Simulation summary

When the aqueous cleavage of the Ge-F bond of Ge(OH)3-F by F⁻ (3 extra explicit H2O, [etchant] = 1 M, associative pathway) is calculated with PBE0-D3(BJ)/SMD//B3LYP-D4 (remark: this method missed its lab check), the Gibbs free energy of the reactant complex relative to the separated reactants at 25 °C is 2.6 kJ mol⁻¹, the Gibbs free energy change at 25 °C from the separated reactants to transition state 1 (Ge-F bond-forming step) is 19.9 kJ mol⁻¹, the G(adduct intermediate) − G(separated reactants) at 25 °C is -13.4 kJ mol⁻¹, the relative free energy of TS2 at 25 °C (Ge-F cleavage, separated reactants taken as zero) is 16.6 kJ mol⁻¹ and the ΔG of the product complex vs. separated reactants (25 °C) is 3.5 kJ mol⁻¹.

We ran r²SCAN-D4/SMD//B3LYP-D4 on Si-O bond breaking by HF(aq) in SiO<sub>2</sub> modeled as a Si(OH)<sub>2</sub>F-OSiH<sub>3</sub> cluster (4 extra explicit H2O, [etchant] = 1 M, associative pathway) (remark: this method missed its lab check) and found that its Gibbs free energy of the reactant complex relative to the separated reactants at 25 °C is 13.3 kJ mol⁻¹, its Gibbs free energy change at 25 °C from the separated reactants to transition state 1 (Si-F bond-forming step) is 31.8 kJ mol⁻¹, its Gibbs energy change from the separated reactants to the first intermediate (adduct) at 25 °C is 7.2 kJ mol⁻¹, its G<sub>rel</sub> of the 2nd TS (H transfer, 25 °C, reference: reactants at infinite separation) is 29.9 kJ mol⁻¹, its G<sub>rel</sub> of intermediate 2 (adduct, 25 °C, reference: reactants at infinite separation) is 32.4 kJ mol⁻¹ and its ΔG of the product complex vs. separated reactants (25 °C) is 7.9 kJ mol⁻¹.